Calculations on LiSnS2(10-10) in R-3m (5.4 Å film) with HSE06 (remark: doubtful) yield a work function of 4.88 eV.
With r²SCAN, we obtain for BaSbO2Cl in Cmcm a calculated band gap of 3.33 eV.
With r2SCAN+rVV10, we obtain for vanadium-site aluminum (Al_V) in indium orthovanadate in Cmcm (1 in 6) (remark: doubtful: it includes the strain energy of another functional's geometry) a substitution energy of 3.74 eV.
With HSE06, we obtain for aluminum-site germanium (Ge_Al) (site 2 of 3) in InGaAl3N5 in Cm (1 in 9) (remark: doubtful: it includes the strain energy of another functional's geometry) a substitution energy of 4.24 eV.
Calculations on InGaAl6P4As4 in Imm2 with GFN1-xTB (tight binding) yield a volume of 22.1 Å³ per atom.
With HISS, we obtain for KScS2(11-20) in R-3m (7.6 Å film) a calculated band gap of 3.73 eV.
With PET-OMat-S (machine-learned potential), we obtain for ZrNbNiP in P21/m a bulk modulus of 168 GPa.
With r²SCAN, we obtain for B5N4P in I-4 a formation energy of -0.77 eV per atom.